DFT results

aqueous [Ni(HO2)(H2O2)(O2)(H2O)3] (octahedral, quartet, ligand bound by 2 O and 1 OH, protonated at O ×2 and coordinated O; ligand, in any protonation state: peroxide) was studied in ωB97M-V/SMD//B3LYP-D4 with no outer waters (remark: a ligand is largely a radical, so the oxidation state is only formal), where its Ni partial atomic charge (IAO) equals 1.35 e, its intrinsic atomic orbital (IAO) charge of the H2O2 ligand equals -0.05 e, its intrinsic atomic orbital (IAO) charge of the O2 ligand equals -0.77 e, its intrinsic atomic orbital (IAO) charge of the HO2 ligand equals -0.69 e, its mean q_IAO per H₂O ligand equals 0.05 e and its IAO charge on the most positive H equals 0.437 e.